DFT results

## FePdNi<sub>2</sub>B<sub>2</sub> (iron palladium nickel boride) (Fmm2, orthorhombic)
PBEsol+DMFT results
largest lasting magnetic moment of any d shell in the paramagnetic regime: 1.425 μB
max. instantaneous d moment: 2.171 μB
quasiparticle mass renormalisation: 2.510

## CoPt (R3m)
PBEsol+DMFT results
largest lasting magnetic moment of any d shell in the paramagnetic regime: 1.335 μB
max. instantaneous d moment: 1.792 μB